Simulation summary

[DFT (PBEsol)] RhCo2 (Immm), (010) surface, 3.6 Å film: DOS within ~0.2 eV of EF = 1.538 states/eV per atom, spin polarisation near the Fermi level = -58.95 %, highest spin moment of any atom = 1.934 Bohr magnetons
[optB88-vdW] GeSb (Fm-3m), (001) surface, 8.6 Å film: DOS within ~0.2 eV of EF = 0.512 states/eV per atom
[DFT-LDA] VCrAs2 (Pmc2_1, #26), (0 1 0) slab, thickness t = 12.3 Å: DOS within ~0.2 eV of EF = 0.696 states/eV per atom
[DFT (PBE)] Nb (Im-3m), (110) surface, 4.6 Å film: DOS within ~0.2 eV of EF = 1.363 states/eV per atom
[DFT (PBEsol)] Mo4Re (C2/m, #12), (1 0 0) slab, thickness t = 6.4 Å: DOS within ~0.2 eV of EF = 1.241 states/eV per atom
[DFT (PBE)] PtCuO2 (Pmna, #53), (1 1 0) slab, thickness t = 8.2 Å: DOS within ~0.2 eV of EF = 0.626 states/eV per atom
[DFT (PBEsol)] CrB-type CaSi (Cmcm, #63), (0 0 1) slab, thickness t = 9.7 Å (remark: doubtful): DOS within ~0.2 eV of EF = 0.251 states/eV per atom
[rev-vdW-DF2] 4Hc-TaSe2 (P63mc), sheet, 2 layers: DOS within ~0.2 eV of EF = 0.786 states/eV per atom
[r2SCAN meta-GGA] YRh2Ge2 (I4/mmm, #139), (1 0 0) slab, thickness t = 4.1 Å: DOS within ~0.2 eV of EF = 0.718 states/eV per atom
[DFT (PBE)] hcp Fe, (0001) slab, thickness t = 7.6 Å (remark: doubtful): DOS within ~0.2 eV of EF = 1.788 states/eV per atom
[DFT-LDA] FeB-type HfSi: DOS within ~0.2 eV of EF = 0.225 states/eV per atom
[r2SCAN meta-GGA] TaW2 (Fmmm, #69), (0 0 1) slab, thickness t = 13.5 Å: DOS within ~0.2 eV of EF = 0.578 states/eV per atom
[r2SCAN meta-GGA] D019 MgCd3: DOS within ~0.2 eV of EF = 0.296 states/eV per atom
[PBE+D3(BJ)] W3NbSe2Te6 (Pm, #6), two-dimensional structure, 1L: DOS within ~0.2 eV of EF = 0.263 states/eV per atom
[RPBE] TiSe (Pnma, #62), (1 0 0) slab, thickness t = 6.4 Å (remark: doubtful: the cells may differ in a second way, such as a distortion that only some of them made, so their differences needn't come from the stated change): DOS within ~0.2 eV of EF = 0.861 states/eV per atom
[r2SCAN+SOC] PtNiSi2 (Pmc21): DOS within ~0.2 eV of EF = 0.231 states/eV per atom
[r2SCAN meta-GGA] LiRuGa2 (Fm-3m, #225), (1 1 0) slab, thickness t = 4.3 Å: DOS within ~0.2 eV of EF = 0.558 states/eV per atom
[DFT (PBEsol)] TiFe (Pm-3m, #221), (1 1 0) slab, thickness t = 12.4 Å: DOS within ~0.2 eV of EF = 0.696 states/eV per atom
[DFT-LDA] Pd, (1 1 1) slab, thickness t = 4.5 Å: DOS within ~0.2 eV of EF = 2.329 states/eV per atom
[DFT (PBE)] ZrAgZnC2 (I-4m2, #119), (1 0 0) slab, thickness t = 4.1 Å: DOS within ~0.2 eV of EF = 0.562 states/eV per atom
[DFT (PBEsol)] C49 HfSi2, (0 0 1) slab, thickness t = 9.1 Å: DOS within ~0.2 eV of EF = 0.340 states/eV per atom
[DFT (PBEsol)] Zr2NbC2N (P-3m1), (10-10) surface, 8.4 Å film: DOS within ~0.2 eV of EF = 0.425 states/eV per atom
[PBE+D3(BJ)] 1T-TaS2 (P-3m1), sheet, 3 layers: DOS within ~0.2 eV of EF = 0.485 states/eV per atom
[DFT-LDA] Ti2NbN3 (Immm, #71), (0 1 0) slab, thickness t = 4.3 Å: DOS within ~0.2 eV of EF = 0.592 states/eV per atom
[DFT (PBE)] AuAg3, (0001)-oriented film, ~10 Å thick (remark: doubtful): DOS within ~0.2 eV of EF = 0.207 states/eV per atom
[DFT (PBE)] WC-type NbN (P-6m2), (11-20) surface, 7.4 Å film: DOS within ~0.2 eV of EF = 0.566 states/eV per atom
[PBE+D3(BJ)] TaW3S8 (Cm, #8), two-dimensional structure, number of layers: 2: DOS within ~0.2 eV of EF = 0.310 states/eV per atom
[revPBE] MoIr (R-3m, #166), (10-10) slab, thickness t = 3.9 Å: DOS within ~0.2 eV of EF = 1.058 states/eV per atom
[DFT (PBEsol)] alpha-ZrSi (Pnma, #62), (1 0 0) slab, thickness t = 10.4 Å: DOS within ~0.2 eV of EF = 0.544 states/eV per atom
[DFT (PBEsol)] FeNiB (Fmmm, #69), (1 1 0) slab, thickness t = 7.1 Å: DOS within ~0.2 eV of EF = 0.798 states/eV per atom, spin polarisation near the Fermi level = -40.12 %
[DFT (PBEsol)] NaGa4, (100)-oriented film, around 8 angstroms thick, outermost gallium swapped out for indium (remark: doubtful): DOS within ~0.2 eV of EF = 0.313 states/eV per atom
[DFT (PBEsol)] PtGe4 (P4/nbm, #125), (1 0 1) slab, thickness t = 3.8 Å: DOS within ~0.2 eV of EF = 0.286 states/eV per atom